Calculated properties

We ran HSE06 hybrid DFT on Ba2Mn2Zn2As2Te3 (space group I-4m2, tetragonal) and found that its formation energy is -1.0 eV per atom. When Sc3B (space group Cmcm) is calculated with r2SCAN meta-GGA, the formation energy is -0.2 eV per atom. We ran r2SCAN meta-GGA on TaNb3Be4B4 (space group P-6m2, hexagonal) and found that its formation energy is -0.7 eV per atom. We ran r2SCAN+rVV10 on IrV2O7 (space group P-1, triclinic) and found that its formation energy is -1.9 eV per atom. We ran r2SCAN+rVV10 on FeRh3Bi12 (space group R-3, rhombohedral) and found that its formation energy is -0.1 eV per atom. When Li10ZnSn4Te5Se9 (space group R3, rhombohedral) is calculated with HSEsol, the formation energy is -0.8 eV per atom. When VSbP (space group Immm) is calculated with r2SCAN+rVV10, the formation energy is -0.5 eV per atom. When Ba2MoO4 (space group Immm) is calculated with r2SCAN+U, the formation energy is -2.7 eV per atom. When Y3MgSn2 (space group Pmc21, orthorhombic) is calculated with r2SCAN meta-GGA, the formation energy is -0.7 eV per atom. We ran r2SCAN meta-GGA on InI (space group Cmcm, orthorhombic) and found that its formation energy is -0.6 eV per atom. As measured, it has a formation enthalpy of -116.3 kJ/mol, or -0.6027 eV/atom (298 K). We ran r2SCAN+rVV10 on AlGeBi (space group Pm) and found that its formation energy is 0.1 eV per atom. We ran r2SCAN meta-GGA on Pa2OsAl3 (space group P63/mmc, hexagonal) and found that its formation energy is -0.4 eV per atom. We ran r2SCAN meta-GGA on Zn2RhO4 (space group Imma, orthorhombic) (no spin) and found that its formation energy is -1.3 eV per atom. When Bi3OsO7 (space group P21, monoclinic) is calculated with r2SCAN meta-GGA, the formation energy is -1.2 eV per atom. We ran r2SCAN meta-GGA on Cu3Si3B2 (space group R-3, rhombohedral) and found that its formation energy is 0.2 eV per atom. When Nd2Cu4PdO8 (space group P4/mmm) is calculated with r2SCAN meta-GGA, the formation energy is -1.5 eV per atom. When Li3In2Se4F (space group P21, monoclinic) is calculated with r2SCAN meta-GGA, the formation energy is -1.4 eV per atom. When Li6O2(O2) (space group C2/m) is calculated with r2SCAN meta-GGA, the formation energy is -1.7 eV per atom. We ran r2SCAN meta-GGA on Ta2VN5 (space group Cmc21, orthorhombic) and found that its formation energy is -1.1 eV per atom. When Ge2C (space group Cmmm, orthorhombic) is calculated with r2SCAN meta-GGA, the formation energy is 0.3 eV per atom. We ran r2SCAN+rVV10 on SnSF2 (space group I-4, tetragonal) and found that its formation energy is -1.8 eV per atom. We ran r2SCAN+rVV10 on MgSc2WTe6 (space group P21/m, monoclinic) and found that its formation energy is -0.8 eV per atom. We ran r2SCAN+rVV10 on Mg5Be7As8 (space group C2/m, monoclinic) and found that its formation energy is -0.5 eV per atom. When FePd3Al4 (space group Im-3m, cubic) is calculated with r2SCAN meta-GGA, the formation energy is -0.7 eV per atom. When P3O7 (space group Pnma) is calculated with r2SCAN+rVV10, the formation energy is -2.1 eV per atom. We ran r2SCAN+rVV10 on Al2SeF4 (space group P2/m, monoclinic) and found that its formation energy is -3.2 eV per atom. When Cu2ZnSnO4 (space group P2/c, monoclinic) is calculated with r2SCAN+rVV10, the formation energy is -1.3 eV per atom. We ran r2SCAN meta-GGA on MnAuSi2 (space group C2/m) and found that its formation energy is -0.1 eV per atom. We ran r2SCAN meta-GGA on Nb3Fe3B (space group Fd-3m, cubic) and found that its formation energy is -0.2 eV per atom. We ran r2SCANh on CsFeMoO5 (space group Pnma, orthorhombic) and found that its formation energy is -2.1 eV per atom. When MnOsB2 (space group P-6m2, hexagonal) is calculated with r2SCAN meta-GGA, the formation energy is -0.2 eV per atom. We ran r2SCAN meta-GGA on Cd4BeO5 (space group I41/amd, tetragonal) and found that its formation energy is -1.4 eV per atom.